According to BLYP, orthorhombic Sn2SrTe3 (#71) has a mean electron effective mass of 0.14 electron masses.
At the MS-B86bl level, the (010) facet of orthorhombic Pd5Mo (#65) (thickness t = 11.6 Å) shows a density of states within about 0.2 eV of the Fermi level of 0.891 states/eV per atom.
At the r2SCAN+SOC level, the (110) facet of monoclinic AuSc4Se3 (#13) (thickness t = 9.8 Å) (remark: doubtful: it includes the strain energy of another functional's geometry) shows a surface energy of 1.13 J/m².
At the AM05 level, tetragonal ordered Hf0.25Zr0.25Ti1.5Mn (#139) shows a volume of 14.9 Å³ per atom.
At the HSE12 level, rhombohedral ordered PbSnSe0.5Te1.5 (#166) shows a computed band gap of 0.54 eV.
At the HSE level, the (100) facet of tetragonal Pt4Mo (#87) (thickness t = 9.3 Å) shows a computed band gap of 0.00 eV.
According to HSE, the (100) facet of orthorhombic ordered Cd0.4Hg0.6Te (#44) (thickness t = 9.2 Å) has a mean distance to the nearest neighbour of 2.780 Å, a distance between the film's outermost nuclei of 7.457 Å and a shortest distance between two atoms of 2.767 Å.
According to DFT-LDA, the (001) facet of orthorhombic PtScMg (#62) (thickness t = 12.4 Å) has a density of states within about 0.2 eV of the Fermi level of 0.696 states/eV per atom.